Calculated properties

Within r2SCAN+rVV10, ISSc (No. 59) is found to have a ΔH$_{f}$ of -1.9 eV/atom.
Within r2SCAN+rVV10, F$_{6}$PdRb$_{2}$ (No. 225) is found to have a ΔH$_{f}$ of -2.4 eV/atom.
Within r2SCAN meta-GGA, Gd$_{2}$MgNi$_{2}$ (No. 127) is found to have a ΔH$_{f}$ of -0.3 eV/atom.
Within HSE06 hybrid DFT, LiNb$_{2}$O$_{5}$ (No. 12) is found to have a ΔH$_{f}$ of -2.6 eV/atom.
Within r2SCAN+rVV10, Ba4SnS5 (I4) is found to have a ΔH$_{f}$ of -2.0 eV/atom.
Within r2SCAN meta-GGA, platinous sulfide (No. 131) is found to have a ΔH$_{f}$ of -0.5 eV/atom. Experimentally, it has a formation enthalpy of -19.7 kcal/mol (298 K).
Within r2SCAN meta-GGA, Hf$_{4}$MoN$_{4}$ (No. 87) is found to have a ΔH$_{f}$ of -1.6 eV/atom.
Within r2SCAN meta-GGA, GaMg$_{3}$ (No. 221) is found to have a ΔH$_{f}$ of -0.1 eV/atom.
AgMg$_{8}$ (No. 139) was studied in r2SCAN meta-GGA, where its ΔH$_{f}$ equals 0.0 eV/atom.
GaN$_{4}$Nb$_{3}$ (No. 221) was studied in DFT (PBEsol), where its ΔH$_{f}$ equals -0.8 eV/atom.
Y2MgAg3 (P-3m1) was studied in r2SCAN meta-GGA, where its ΔH$_{f}$ equals -0.3 eV/atom.
Within HSE06 hybrid DFT, AlCuSSe (No. 9) is found to have a ΔH$_{f}$ of -0.9 eV/atom.
Tl$_{3}$Y$_{2}$ (No. 83) was studied in r2SCAN meta-GGA, where its ΔH$_{f}$ equals -0.4 eV/atom.
Within r2SCAN meta-GGA, Ca$_{2}$GeLaN (No. 123) is found to have a ΔH$_{f}$ of -1.1 eV/atom.
Within r2SCAN+rVV10, IrNa$_{2}$Sr$_{6}$ (No. 225) is found to have a ΔH$_{f}$ of -0.1 eV/atom.
Within r2SCAN meta-GGA, Al$_{2}$O$_{7}$Si$_{2}$ (No. 12) is found to have a ΔH$_{f}$ of -3.1 eV/atom. When Al2O7Si2 (metakaolinite) is measured, the formation enthalpy is -792.7 kcal/mol, or -3.125 eV/atom (298 K).